Simulation summary

Within Stillinger-Weber (force field), Zn3Se2Te (Imm2) is found to have a lowest optical phonon at the zone centre (negative if imaginary) of 89.81 cm⁻¹.
Be2LiKSb2 (P-3m1) was studied in r2SCAN meta-GGA, where its volume equals 22.1 Å³/atom.
Within r2SCAN+D3(BJ), Hf3S4Te2 (C2/m) is found to have a formation energy of -1.56 eV/atom.
AuPtCoMn (Pmmm) was studied in r2SCAN meta-GGA (remark: not the ground state), where its density equals 14.18 g/cm³, its mean distance to the nearest neighbour equals 2.708 Å, its lattice constant a equals 3.887 Å, its lattice constant b equals 4.024 Å, its lattice constant c equals 7.575 Å and its mean distance from the Co site to its 12 nearest neighbours equals 2.758 Å.